Task: estimate the r²SCAN on HSE06 geometries result for a Mg vacancy neighboring an interstitial H atom (V$_\text{Mg}$–H$_\text{i}$) in B1 magnesium monoxide (defect charge +1, total spin 1, approximate point group Cs) (remark: HSE06, which gave the structure, may spread the hole too far).
Answer: summed spin population Σρ(H) 0.00 electrons, summed spin population Σρ(Mg) -0.05 electrons and summed spin population Σρ(O) 2.05 electrons

Q: What does rev-vdW-DF2 give for V_S–Mo_S vacancy–substitution complex, coplanar, in isolated monolayer 2H-MoS$_2$ (remark: such values missed their lab check)?
A: The (0/+) donor level above the valence band is 0.37 eV, the (0/+) donor level below the conduction band is 1.35 eV, the defect level ε(+1/0) with respect to the vacuum level is -5.79 eV, the (-/0) acceptor level above the valence band is 1.29 eV, the (-/0) acceptor level below the conduction band is 0.44 eV and the defect level ε(0/-1) with respect to the vacuum level is -4.87 eV.

Task: estimate the DFT-r2SCAN result for substitutional La_Hf in a Mo(110)/m-HfO$_2$(010)/Mo(110) stack with 5.6 excess O atoms per nm² (in monoclinic HfO$_2$, 5.3 Å from the outermost electrode layer at interface 1, site with 7 O nearest neighbours, areal density 9.4×10¹³ cm⁻²) (remark: one site in one model).
Answer: charge state at the electrode Fermi level -1 e, number of electrons transferred from the defect to the electrode (Bader) -0.39, Q$_{Bader}$(La) 2.14 e and La–O bond length, the shortest bond of the La atom 2.24 Å

Task: estimate the HSE06 on r²SCAN geometries result for a Ga atom (bonded to 4 O; 3.68 Å from the defect) at an O vacancy (charge 0; the missing O was bonded to 2 In and 2 Ga; nearest metals Ga at 1.5 Å, In at 1.9 Å, In at 2.3 Å, Ga at 2.5 Å and Ga at 3.4 Å) in non-crystalline In-Ga oxide of metal composition In:Ga = 1:2 (remark: such values missed their lab check; a learned potential made the glass).
Answer: nuclear quadrupole coupling constant C_Q of ⁷¹Ga 18.5 MHz

Q: What does r²SCAN+rVV10 give for a free-standing ZrO$_2$ slab (parent phase: polar orthorhombic Pca21, orientation: (111), cation layers: 5) (c is the polar axis, O adatoms bound as peroxide, 1 per 46 Å² on each surface) (remark: not checked against measurements)?
A: The E$_{rel}$ of the parent crystal (reference: bulk monoclinic P21/c) is 34.8 meV per cation.

Task: estimate the harmonic transition-state theory on optB88-vdW//rev-vdW-DF2 result for the reaction Rh(CH2CHCCH2)(Cp)* → Rh(Cp)* + CH2CHCCH2* on Rh(111) (remark: the same calculation in rev-vdW-DF2 missed its lab check on barriers).
Answer: log10 of the rate constant of the forward reaction in s⁻¹ at 200 °C 11.7, log10 of the rate constant of the forward reaction in s⁻¹ at 300 °C 11.9, log10 of the rate constant of the forward reaction in s⁻¹ at 400 °C 12.0 and common logarithm of the rate constant of the back reaction in s⁻¹ per site, at 300 °C and unit coverages 11.8

Q: What does HISS give for a regular As-As bond near the interface of Al2O3 on As-terminated In0.5Ga0.5As(001) (1.2 Å into the In0.5Ga0.5As from interface 1, the upper As-terminated (001) face of In0.5Ga0.5As against Al2O3) (remark: one site in one model; shallow levels aren't counted)?
A: The q(E$_F$ = E$_{VBM}$), In$_{0.5}$Ga$_{0.5}$As is 1 e and the stable charge state at the CBM of In$_{0.5}$Ga$_{0.5}$As is 0.00 e.

Q: What does DFT-r2SCAN give for an O vacancy (charge +1; the missing O was bonded to 1 In, 1 Ga and 1 Zn; nearest metals In at 2.0 Å, Ga at 2.1 Å, Zn at 2.2 Å, Ga at 3.3 Å and Ga at 3.7 Å) in amorphous indium gallium zinc oxide with an atomic ratio of In:Ga:Zn = 1:4:1 (remark: not checked against measurements; a learned potential made the glass; this form is never the stable one in HSE06)?
A: The square root of the second central moment of the full EPR spectrum due to In, Ga and H hyperfine interactions is 437.5 mT, the residual In, Ga and H hyperfine-induced ESR width without the dominant nucleus (SD of the full spectrum about its centre) is 8.9 mT and the fractional spin participation ratio in a supercell of approximately 170 atoms is 0.035.

Task: estimate the HSE06 on r²SCAN geometries result for an O atom (of a hydroxyl; neighbours Zn at 2.13 Å (which has 4 O), In at 2.17 Å (5 O), In at 2.39 Å (5 O); H at 1.018 Å; 1.02 Å from the defect) at interstitial H (charge +1; as a hydroxyl; nearest metals In at 2.5 Å, Zn at 2.5 Å, In at 2.7 Å, In at 2.7 Å and Zn at 2.7 Å) in amorphous indium gallium zinc oxide with an atomic ratio of In:Ga:Zn = 1:1:2 (remark: such values missed their lab check; a learned potential made the glass).
Answer: electric quadrupole coupling constant C_Q of the O-17 nucleus -2.65 MHz and asymmetry parameter η of the electric field gradient tensor 0.34

Task: estimate the rev-vdW-DF2 result for the reaction CHCHC* → CHC* + CH* on Ru(10-15).
Answer: C–C separation in the transition state of the bond undergoing scission 1.75 Å, magnitude of the imaginary vibrational wavenumber at the saddle point, slab kept rigid 297 cm^-1, Q$_{ads}$^TS (Bader, net) -1.03 e and change in forward activation energy on including zero-point energy -0.09 eV

Task: estimate the harmonic transition-state theory on optB88-vdW//rev-vdW-DF2 result for the reaction C2H5* → C2H4* + H* on Al/Co-terminated CoAl(110) (remark: the same calculation in rev-vdW-DF2 missed its lab check on barriers).
Answer: log10 of the rate constant of the forward reaction in s⁻¹ at 200 °C 10.2, log10 of the rate constant of the forward reaction in s⁻¹ at 300 °C 10.5, log10 of the rate constant of the forward reaction in s⁻¹ at 400 °C 10.8 and common logarithm of the rate constant of the back reaction in s⁻¹ per site, at 300 °C and unit coverages 4.8

Q: What does LAK on r²SCAN geometries give for an O atom (bonded to 1 In and 3 Zn at 1.99 to 2.14 Å) in amorphous In-Ga-Zn oxide (In:Ga:Zn = 5:1:6) (defect-free, quenched sample 4) (remark: such values missed their lab check; a learned potential made the glass)?
A: The electric quadrupole coupling constant C_Q of the O-17 nucleus is 3.31 MHz.

Task: estimate the HSE06 on r²SCAN geometries result for an H atom (neighbours Zn at 1.71 Å (which has 3 O), In at 2.07 Å (5 O); nearest O at 2.64 and 2.65 Å) at an O vacancy holding one H (charge +1; as H on metal; the missing O was bonded to 2 In, 1 Ga and 1 Zn; nearest metals Zn at 2.0 Å, In at 2.1 Å, Ga at 2.3 Å, In at 2.5 Å and Zn at 3.2 Å) in amorphous indium gallium zinc oxide with an atomic ratio of In:Ga:Zn = 3:1:2 (remark: such values missed their lab check, which had only other elements; a learned potential made the glass).
Answer: C_Q (e²qQ/h) of ²H 0.033 MHz and asymmetry parameter η of the electric field gradient tensor 0.67

Task: estimate the DFT-r2SCAN result for Ca replacing Hf (Ca$_\text{Hf}$) in HfO$_2$ (hafnium(IV) oxide) in P4$_2$/nmc, tetragonal.
Answer: Q$_{Bader}$(Ca), q = 0 1.59 e and Q$_{Bader}$(Ca), q = -2 1.58 e

Q: What does HSE06 on r²SCAN+rVV10 geometries give for Ga substituting for Al at the 180° domain wall on (10$\bar{1}$0) in wurtzite AlN (IDB* zigzag wall, q = 0, 93 Å² of wall per defect) (remark: not checked against measurements)?
A: The defect–domain-wall binding energy (positive = attractive) is 0.001 eV and the unsigned energy difference of the defect between the two domains is 0.000 eV.

Task: estimate the ωB97M-V/SMD//B3LYP-D4 result for the third intermediate in the aqueous cleavage of the Si-O bond of SiF3-OSi(OH)F2 (a cluster model of SiO2) by HF (3 further explicit waters, etchant at 1 mol/L, associative path; at this point: adduct).
Answer: Wiberg bond index of the Si–O bond to the leaving group 0.36, net atomic charge of the silicon centre from intrinsic atomic orbitals 2.01 e and partial charge on the leaving oxygen from intrinsic atomic orbital analysis -0.87 e

Task: estimate the r²SCAN-D4/SMD//B3LYP-D4 result for the Si–H bond-breaking reaction of SiF$_3$-H with HF in water (3 extra explicit H2O, [etchant] = 1 M, associative pathway) (remark: this method missed its lab check).
Answer: overall free-energy barrier ΔG‡ (25 °C, largest climb from the reactants or any earlier minimum) 34.2 kJ/mol and per-bond log10 TST rate (rate in s⁻¹) for 1 M etchant at T = 25 °C 6.8

Task: estimate the ωB97M-V/C-PCM//B3LYP-D4 result for Ge–Si hydrolysis (cluster: GeH$_2$(SiH$_3$)-SiH$_3$, model for: SiGe, reagent and solvent: water) (3 additional explicit water molecules, pure water, direct pathway without an adduct) (remark: this method missed its lab check; ωB97M-V's barriers for Ge and SiGe are far above those from measured etch rates).
Answer: overall free-energy barrier ΔG‡ (25 °C, largest climb from the reactants or any earlier minimum) 205.0 kJ/mol and decadic logarithm of the Eyring–Polanyi rate per bond in s⁻¹ at 25 °C in neat water -23.1

Q: What does transition-state theory on ωB97M-V//r²SCAN+rVV10 give for the reaction HfCp2Cl2 → Hf(C5H5)2Cl* + Cl* (HfCp2Cl2 = dichlorobis(cyclopentadienyl)hafnium) on a-Al$_2$O$_3$ (7.2 OH/nm²) (A = 1.11 nm², P = 10 Pa) (remark: r2SCAN+rVV10 missed its lab check on sticking probabilities; one patch of a glass that a learned potential made; the product can fall back, so it assumes a further step that takes 1 s; the product isn't quite the equation's; the slab has a lower form)?
A: The log10 of the site-normalized net reaction rate in s⁻¹ at 150 °C, with competing channels neglected is 0.6, the log10 of the site-normalized net reaction rate in s⁻¹ at 250 °C, with competing channels neglected is -0.4, the log10 of the site-normalized net reaction rate in s⁻¹ at 350 °C, with competing channels neglected is -2.6 and the log10 of the site-normalized net reaction rate in s⁻¹ at 450 °C, with competing channels neglected is -4.3.

Q: What does r²SCAN-D4//ωB97X-D3(BJ) give for the encounter complex in the gas-phase protolytic reaction of InF3 with HCl yielding InClF2 and HF (multiplicity = 1) (remark: not checked against measurements)?
A: The enthalpy relative to the separated reactants at 298 K is -53.5 kJ/mol.

Task: estimate the ωB97M-V//ωB97X-D3(BJ) result for the gas-phase abstraction Rh(EtCp)(chd) + H → Rh(cyclo[C(CH2CH2)CHCHCHCH])(chd) + H2 (chd: 1,3-cyclohexadiene) (remark: this method missed its lab check on activation energies).
Answer: enthalpy of the doublet transition state relative to the separated reactants at 298 K 38.6 kJ/mol

Q: What does DFT-r2SCAN give for the As vacancy in zinc-blende indium monoarsenide in F$\bar{4}$3m, cubic (charge state +3) (remark: a lower structure may have been missed; this charge state may not be the stable one)?
A: The distance from the vacancy site to its 4 nearest In neighbors is 3.25 Å.

Task: estimate the detailed balance with unit sticking on optB88-vdW//rev-vdW-DF2 result for CH$_3$CH(CH$_3$)OH adsorbed on the N/Ti termination of TiN(100) (remark: the same calculation in rev-vdW-DF2 missed its lab check on binding energies).
Answer: base-10 logarithm of the desorption rate constant in s⁻¹ at 200 °C 7.7, base-10 logarithm of the desorption rate constant in s⁻¹ at 300 °C 9.2 and base-10 logarithm of the desorption rate constant in s⁻¹ at 400 °C 10.2

Task: estimate the RPBE-D3//r²SCAN+rVV10 result for Ti(OMe)4 adsorbed on Si0.5Ge0.5(100)-(2×1), with one H on each dimer atom (molecular adsorption, coverage 0.82 nm⁻²) (remark: not checked against measurements; one random arrangement of the alloy; counts from the monomer, though the vapour can be largely dimers).
Answer: adsorption energy, negative when adsorption is favourable -0.56 eV

Q: What does r²SCAN+rVV10 give for w-CuBr with a 180° domain wall on (11$\bar{2}$0) (inversion domain wall, armchair type) (remark: not checked against measurements; a lower form on the path isn't counted)?
A: The areal energy density of the domain wall is -19 mJ/m², the domain-wall motion barrier per unit wall area is 38.2 mJ/m² and the critical field for barrierless motion of the entire domain wall at 0 K is 21 MV/cm.

Task: estimate the DFT-PBEsol result for Ag replacing Ni (Ag$_\text{Ni}$) in β-nickel monoaluminide (remark: not checked against measurements).
Answer: defect relaxation volume 8.0 Å³, dE_f/dε for biaxial strain in the (001) plane, tension positive -60 meV/% and strain coefficient of the formation energy for uniaxial stress along [100], tension positive -18 meV/%

Task: estimate the DFT-r2SCAN result for a free-standing 1.74 nm thick (110) film of Ag in Fm-3m (12 atomic layers).
Answer: relaxed interlayer spacing d_1,2 (layers numbered from the top) 1.324 Å, relaxed interlayer spacing d_2,3 (layers numbered from the top) 1.514 Å and relaxed interlayer spacing d_3,4 (layers numbered from the top) 1.434 Å

Q: What does r²SCAN+rVV10 give for monoclinic Hf$_{0.5}$Zr$_{0.5}$O$_2$, space group P21/c, with Ce substituted on 6.25% of the cation sublattice (coherent with the (111) plane of the polar phase at -1% biaxial strain, in its own most stable orientation, one SQS supercell (Hf$_{15}$Zr$_{15}$Ce$_2$O$_{64}$)) (remark: the monoclinic phase is strongly distorted)?
A: The density ρ is 7.881 g cm⁻³ and the effective polar-mode frequency is 270 cm^-1.

Task: estimate the DFT (LDA) result for wurtzite AlN alloyed with Ca and Si at 8.33% and 8.33% of the cation sites, respectively ((0001) film, in-plane biaxial strain -1%, a single quasi-random Al$_{40}$Ca$_4$Si$_4$N$_{48}$ configuration, best (lowest) unconstrained path found for reversing P in 48 f.u.) (remark: not checked against measurements).
Answer: energy barrier for polarization reversal 82.6 meV per formula unit

Task: estimate the DFT-HSE06 result for Zn on Ga's site next to Zn on Ga's site in InGaZnO4 in P2/m (Ga and Zn ordered in rows, charge 0, spin 1, about C2h symmetry, nucleus: In with 6 O at 2.16 to 2.21 Å, 3.27 Å from the atom with the most spin, mean of 2 alike) (remark: the isotropic part lacks core polarization).
Answer: principal ¹¹⁵In hyperfine coupling constant of smallest magnitude -8.00 MHz, intermediate-magnitude principal value of the ¹¹⁵In hyperfine tensor -8.05 MHz and largest-magnitude principal component of the indium-115 hyperfine interaction -8.17 MHz

Q: What does RPBE give for a single Cu adatom at a B step (with a triangular microfacet) of fcc Co(111) (remark: the same calculation in r2SCAN+rVV10 missed its lab check on metal adatoms)?
A: The E$_{ads}$ at the step foot (vs. free atom, negative = bound) is -2.927 eV.

Task: estimate the PBE0-D3(BJ)//ωB97X-D3(BJ) result for the gas-phase ion-pair formation e⁻ + Pt(MeCp)Me → Pt(MeCp)⁺ + CH3⁻ + e⁻ (remark: not checked against measurements; a ground state's spin is unsure).
Answer: thermodynamic energy threshold E$_{thr}$ at 0 K 9.68 eV